HfTiO4 (hafnium titanate) (space group #51), 2 + 2 superlattice
functional: PBE
density: 6.214 g/cm³
mean distance to the nearest neighbour: 1.996 Å
lattice constant a: 3.920 Å
lattice constant b: 3.904 Å
lattice constant c: 10.14 Å
mean distance from Ti to its 6 nearest neighbours: 1.988 Å
experiment: HfTiO4 (Pbcn): density 7.21 g/cm³

Sb2SeTe2, 2D slab, two layers, turned 180°, Te over Se
functional: r2SCAN+D3(BJ)
calculated smallest direct gap: 0.472 eV

CdHg2STe2 (space group #156)
functional: Stillinger-Weber (force field)
volume: 30.6 Å³ per atom

InGaS2, 2D slab
functional: HSE06
remark: doubtful
electron affinity: 4.10 eV

MoSTe, 2D slab, two layers, parallel, S over Mo
functional: PBEsol
remark: doubtful: the gap is so narrow that the bands may be crossed or inverted
calculated smallest direct gap: 0.516 eV

AuCuSn (space group #139)
functional: LDA
remark: doubtful: it includes the strain energy of another functional's geometry
formation energy: -0.12 eV per atom

Y2TaNbO8 (space group #115), 1 + 1 superlattice
functional: optB88-vdW
remark: doubtful: it includes the strain energy of another functional's geometry
formation energy: -3.44 eV per atom

Cs2CdPbCl6 (space group #225)
functional: PBEsol
formation energy: -1.54 eV per atom

BSb (boron antimonide), 2D slab, two layers, parallel, Sb over Sb
functional: LDA
calculated band gap: 0.00 eV

MoSe2 (molybdenum diselenide), 2D slab, two layers, parallel, Se over a hollow
functional: PBE+D3(BJ)
remark: doubtful
ionization energy: 4.98 eV

Fe2Pt3PdNi2 (space group Pmm2)
functional: PBE
magnetic moment: 1.16 μB per atom

HfNb2TiSi8 (space group Amm2)
functional: PBE
density of states within about 0.4 eV of the Fermi level: 0.408 states/eV per atom